Simulation summary

Calculations on LuCCl (space group C2/m) (compare: mixture) with RPBE against the same mixture yield an energy above the competing-phase mixture (RPBE) of 101 meV per atom.
With PBEsol, we obtain for Cu: the Cu(111) surface with 2 C and 2 O added, and 1 Cu removed, structure f4531d an energy referenced to the starting point of -0.31 eV.